Calculated properties

Nb12InPbSi4C6 (space group P-6, #174) by r²SCAN -> modulus of elasticity in shear 95 GPa, modulus of elasticity 244 GPa
HgCdIn6Ge6Sb2O28 (space group R-3m, #166) by r²SCAN -> incompressibility 212 GPa
Hg2ZnBr2Cl2 (space group C2, #5) by HSE06 -> theoretical bandgap energy 3.50 eV
Ni16GaSi31 (space group R3m, #160), H in an interstitial position (H_i) by r²SCAN -> H binding energy (one added atom) -1.00 eV, V(host + one H atom) − V(host) 5.7 Å³, change in total magnetic moment of the cell on adding one H atom 0.00 Bohr magnetons
Ba2Pd3PtTl2In2 (space group C2, #5), (10-1) slab by RPBE -> non-dissociative CO2 adsorption energy with the RPBE functional -0.57 eV
NiAs2O6 (space group P-31m, #162), (10-12) slab by r²SCAN -> γ_surf 0.91 J/m2
GeS2 (space group I-43m, #217), substitutional P on the S site (PS) by the study of a defect (r2SCAN+rVV10, against HSE06's band edges) -> ΔHf of the defect at EF = E_VBM + Eg/2 in its most favorable growth limit 1.27 eV
NaBi7Cu7TcO8Se8 (space group Pm) by r²SCAN -> cell volume per atom 17.8 Å^3/atom